First-principles data

V_O near the interface of orthorhombic Hf0.5Zr0.5O2 with its (100) face on amorphous Al2O3 (d = 5.9 Å from interface 1 into the orthorhombic Hf0.5Zr0.5O2 layer, nearest neighbours 1 Hf, 2 Zr) was studied in TASK (remark: one site in one model; shallow levels aren't counted; the defect moves or rebonds away from this site), where its q_stable at E_F = E_VBM of orthorhombic Hf0.5Zr0.5O2 equals 2 e and its equilibrium defect charge state for E_F at the orthorhombic Hf0.5Zr0.5O2 CBM equals -2 e.
Within r2SCAN on HSE06 geometries, the Hf–Ti complex (Hf_{Zr}–Ti_{Zr}) in m-ZrO2 (charge -1, spin 1/2, about C1 symmetry, nucleus: Ti with 7 O at 2.03 to 2.34 Å, part of the defect and with the most spin) (remark: transition-metal guests' couplings missed their lab check; much of the isotropic part may be the PAW potential's error; the orbital term is left out, and may be large; in a test radical the isotropic part was over 25% off the all-electron value) is found to have an A_iso(⁴⁷Ti) of 22.7 MHz.